Calculated properties

r2SCAN+rVV10 on rev-vdW-DF2 geometries predicts that an ordered monolayer of the phosphonic acid C7H9O3P (R-PO(OH)2 → RPO3H* + H*, R = benzyl, H* on a surface anion) on clean monoclinic HfO2(-111) (4.58 molecules per square nanometre, with 2 in the computational cell) (remark: not checked against measurements; a proton has passed between the heads, so the equation gives their average form) has a per-molecule reaction energy ΔE_r (from the uncoated surface and gaseous reactant, ΔE_r < 0 favorable) of -3.21 eV.

BEEF-vdW on rev-vdW-DF2 geometries gives an ordered monolayer of the alkyne C20H38 (R-C≡CH → RCC* + ½ H2, R = octadecyl) on clean Rh(111) (4.6 molecules per square nanometre, with 2 in the computational cell) (remark: not checked against measurements) a per-molecule reaction energy ΔE_r (from the uncoated surface and gaseous reactant, ΔE_r < 0 favorable) of -2.68 eV and a Φ_bare of 5.36 eV.

r2SCAN+rVV10 on rev-vdW-DF2 geometries predicts that an ordered monolayer of the carboxylic acid C5H10O2 (R-COOH → RCOO* + ½ H2, R = butyl) on clean Al(111) (4.15 molecules per square nanometre, with 2 in the computational cell) (remark: not checked against measurements; a thicker slab binds a little more weakly) has a per-molecule reaction energy ΔE_r (from the uncoated surface and gaseous reactant, ΔE_r < 0 favorable) of -2.02 eV.

rev-vdW-DF2 predicts that an ordered monolayer of the thiol C11H22S (R-SH → RS* + ½ H2, R = undec-10-enyl) on clean Ir(111) (4.49 molecules per square nanometre, with 2 in the computational cell) (remark: not checked against measurements; a thicker slab probably binds a little more strongly) has a per-molecule reaction energy ΔE_r (from the uncoated surface and gaseous reactant, ΔE_r < 0 favorable) of -2.57 eV and a reaction energy per unit area relative to the uncoated surface and gas-phase molecules (negative = favorable) of -11.5 eV/nm².

r2SCAN+rVV10 on rev-vdW-DF2 geometries predicts that an ordered monolayer of the thiol C18H38S (R-SH → RS* + H*, R = octadecyl, H* on a surface anion) on clean β-Ga2O3(010) (2.91 molecules per square nanometre, with 2 in the computational cell) (remark: not checked against measurements; the uncoated surface has a lower, rebuilt form) has a per-molecule reaction energy ΔE_r (from the uncoated surface and gaseous reactant, ΔE_r < 0 favorable) of -3.97 eV.

r2SCAN+rVV10 on rev-vdW-DF2 geometries gives an ordered monolayer of the amine C18H39N (R-NH2 → RNH2*, R = octadecyl) on clean rutile SnO2 (110) surface (4.66 molecules per square nanometre, with 2 in the computational cell) (remark: not checked against measurements; sensitive to the slab's thickness; not every molecule is bonded to the surface) a per-molecule reaction energy ΔE_r (from the uncoated surface and gaseous reactant, ΔE_r < 0 favorable) of -2.85 eV.

rev-vdW-DF2 predicts that an ordered monolayer of the sulfonic acid C6H6O3S (R-SO3H → RSO3* + H*, R = phenyl, H* on a surface anion) on bare AlN(10-10) (3.24 molecules per nm², 1 per cell) (remark: not checked against measurements) has a per-molecule reaction energy ΔE_r (from the uncoated surface and gaseous reactant, ΔE_r < 0 favorable) of -5.13 eV and a reaction energy per unit area relative to the uncoated surface and gas-phase molecules (negative = favorable) of -16.6 eV/nm².

BEEF-vdW on rev-vdW-DF2 geometries gives an ordered monolayer of the phosphonic acid C10H6F17O3P (R-PO(OH)2 → RPO3H* + ½ H2, R = 1H,1H,2H,2H-perfluorodecyl) on clean Pd(111) (2.54 molecules per square nanometre, with 1 in the computational cell) (remark: not checked against measurements; r2SCAN+rVV10's magnetism here may be an artefact; without spin, though the layer may be magnetic) a per-molecule reaction energy ΔE_r (from the uncoated surface and gaseous reactant, ΔE_r < 0 favorable) of -1.16 eV.

r2SCAN+rVV10 on rev-vdW-DF2 geometries predicts that an ordered monolayer of the thiol C6HF5S (R-SH → RS* + H*, R = pentafluorophenyl, H* on a surface anion) on clean monoclinic WO3(001) (3.69 molecules per square nanometre, with 2 in the computational cell) (remark: not checked against measurements; protons moved, so the layer isn't quite the equation's product) has a per-molecule reaction energy ΔE_r (from the uncoated surface and gaseous reactant, ΔE_r < 0 favorable) of -1.07 eV.

rev-vdW-DF2 gives an ordered monolayer of the carboxylic acid C7HF5O2 (R-COOH → RCOO* + H*, R = pentafluorophenyl, H* on a surface anion) on clean (101) facet of anatase-phase TiO2 (3.45 molecules per square nanometre, with 2 in the computational cell) (remark: not checked against measurements) a per-molecule reaction energy ΔE_r (from the uncoated surface and gaseous reactant, ΔE_r < 0 favorable) of -1.71 eV and a reaction energy per unit area relative to the uncoated surface and gas-phase molecules (negative = favorable) of -5.9 eV/nm².

BEEF-vdW on rev-vdW-DF2 geometries predicts that an ordered monolayer of the amine C6H7N (R-NH2 → RNH2*, R = phenyl) on pristine (110) face of RuAl (3.99 molecules per square nanometre, with 2 in the computational cell) (remark: not checked against measurements; r2SCAN+rVV10's magnetism here may be an artefact) has a per-molecule reaction energy ΔE_r (from the uncoated surface and gaseous reactant, ΔE_r < 0 favorable) of -0.35 eV and a Φ_bare of 4.92 eV.

r2SCAN+rVV10 on rev-vdW-DF2 geometries gives an ordered monolayer of the phosphonic acid C11H26NO3P (R-PO(OH)2 → RPO3H* + ½ H2, R = 11-aminoundecyl) on pristine (110) face of NiAl (3.46 molecules per square nanometre, with 2 in the computational cell) (remark: not checked against measurements) a per-molecule reaction energy ΔE_r (from the uncoated surface and gaseous reactant, ΔE_r < 0 favorable) of -3.20 eV and a Φ_bare of 4.87 eV.

rev-vdW-DF2 predicts that an ordered monolayer of the thiol C11H25NS (R-SH → RS* + ½ H2, R = 11-aminoundecyl) on clean Cu(100) (5.26 molecules per square nanometre, with 2 in the computational cell) (remark: not checked against measurements; without the metal adatoms that real thiolates bind) has a per-molecule reaction energy ΔE_r (from the uncoated surface and gaseous reactant, ΔE_r < 0 favorable) of -2.39 eV and a reaction energy per unit area relative to the uncoated surface and gas-phase molecules (negative = favorable) of -12.6 eV/nm².

BEEF-vdW on rev-vdW-DF2 geometries predicts that an ordered monolayer of the amine C12H27N (R-NH2 → RNH2*, R = dodecyl) on pristine (100) face of MgO (4.55 molecules per square nanometre, with 2 in the computational cell) (remark: not checked against measurements) has a per-molecule reaction energy ΔE_r (from the uncoated surface and gaseous reactant, ΔE_r < 0 favorable) of -1.16 eV.